First-principles data

We ran r2SCAN meta-GGA on Sn2Pb3S3Se2 [R-3m] and found that its enthalpy of formation is -0.57 eV atom⁻¹. When Sn6SiC [P3m1] is calculated with PET-OMAD-S (machine-learned potential) (remark: without LO-TO splitting), the highest Γ-point phonon frequency is 514 cm-1. When Al2Fe7 [No. 164] (ε_biax = +1.2% in the (0001) plane) is calculated with EAM (force field) (remark: without LO-TO splitting), the highest Γ-point phonon frequency is 335 cm-1. When C3Si2W [No. 44] (uniaxial [001] strain of +1.5%) is calculated with r2SCAN meta-GGA, the minimum optical phonon frequency ω_min at the Γ point (imaginary modes negative) is 181.7 cm-1.